Simulation summary

GaScLa2O6 (P4/mmm); GGA-PBE; average electron effective mass 0.63 m₀
Ti3Ni3GeSi2 (P-62m), at 12 GPa; CHGNet 0.3.0 (machine-learned potential); volume per atom 12.6 Å3/atom